formula & space group & method & cell volume per atom [Å^3/atom] \\
\hline
CaSrSi$_2$N$_4$ & P222$_1$, orthorhombic & DFT (r2SCAN) & 12.6 \\